formula & case & functional & remark & result \\
\hline
isolated neutral Ag–Lu diatomic system & lowest electronic state found, relative to the separate atoms & scalar-relativistic ωB97M-V & not checked against measurements & V(r = 1.5 Å) 24.92 eV; V(r = 1.6 Å) 15.99 eV; V(r = 1.8 Å) 6.203 eV; V(r = 2 Å) 1.789 eV; V(r = 2.2 Å) -0.324 eV; V(r = 2.4 Å) -1.344 eV \\
an isolated pair of neutral B and La atoms & lowest electronic state found, relative to the separate atoms & scalar-relativistic ωB97M-V & not checked against measurements & V(r = 0.45 Å) 805.4 eV; V(r = 0.5 Å) 600.8 eV; V(r = 0.6 Å) 345.7 eV; V(r = 0.7 Å) 209.7 eV; V(r = 0.8 Å) 133.0 eV; V(r = 0.9 Å) 85.81 eV \\
isolated neutral Mo–Os diatomic system & lowest electronic state found, relative to the separate atoms & scalar-relativistic Hartree-Fock & not checked against measurements & V(r = 0.35 Å) 10675.0 eV; V(r = 0.4 Å) 7320.7 eV; V(r = 0.45 Å) 5106.6 eV; V(r = 0.5 Å) 3601.9 eV; V(r = 0.6 Å) 1928.5 eV; V(r = 0.7 Å) 1108.1 eV \\
isolated neutral He–Na diatomic system & lowest electronic state found, relative to the separate atoms & scalar-relativistic ωB97M-V & not checked against measurements & V(r = 2 Å) 0.358 eV; V(r = 2.2 Å) 0.257 eV; V(r = 2.4 Å) 0.193 eV; V(r = 2.6 Å) 0.147 eV; V(r = 2.8 Å) 0.112 eV; V(r = 3 Å) 0.083 eV \\